Calculated properties

revTPSS gives a 2D slab of aluminum monophosphide an ionization energy of 5.4 eV.